Calculated properties

crystal  system  method  remark  In 3d5/2 core-level shift with respect to the substrate line [eV]
amorphous InGaZnO4 with 6.9 OH per nm²  In atom (in C10H14InO4; bonded to 4 O, and to 2 O of the surface) of the adsorbed product of the step O-H* + In(acac)3 → O-In(acac)2* + Hacac, coverage 0.86 per nm²  HSE06 ΔSCF on r²SCAN+rVV10 geometries  its lab check passed, but had no case like this; one small patch, and a learned potential made the glass; the surface is metastable, as it has a lower form; the product may have lower forms  0.56